Computed values

Within a search for surface states (r2SCAN), Mo1 N4 Zn3 in Pmn2$_{1}$ (remark: may differ on a face or cut of like energy) is found to have a computed in-gap extent of unoccupied surface states below the bulk CBM of 0.00 eV, a computed intrusion of filled surface bands into the bulk gap of 0.17 eV and a computed total in-gap energy width of surface states of 0.17 eV. Rh1 S1 Sb1 in P2$_{1}$3 was studied in a search for surface states (r2SCAN), where its computed in-gap extent of unoccupied surface states below the bulk CBM equals 0.31 eV, its computed intrusion of filled surface bands into the bulk gap equals 0.33 eV and its computed total in-gap energy width of surface states equals 0.64 eV. Within a search for surface states (r2SCAN), Al1 B1 Cu2 Te4 in I$\bar{4}$ (remark: may differ on a face or cut of like energy) is found to have a computed in-gap extent of unoccupied surface states below the bulk CBM of 0.29 eV, a computed intrusion of filled surface bands into the bulk gap of 0.00 eV and a computed total in-gap energy width of surface states of 0.29 eV. Within a search for surface states (r2SCAN+rVV10), As1 In1 Se1 Zn1 in R3m is found to have a computed in-gap extent of unoccupied surface states below the bulk CBM of 0.00 eV, a computed intrusion of filled surface bands into the bulk gap of 0.00 eV and a computed total in-gap energy width of surface states of 0.00 eV.